{"compound": "Al(CH3CH(CH2)CH3)(N(CH3)2) adsorbed on Al-terminated Al3Ta(110)", "method": "rev-vdW-DF2", "C-N bond length within the adsorbate [Å]": 1.48}
{"compound": "Al(N(CH₃)₂)(CH₃)₂ adsorbed at the Al/Sc-terminated (111) face of Al₃Sc", "method": "rev-vdW-DF2", "C-N bond length within the adsorbate [Å]": 1.48}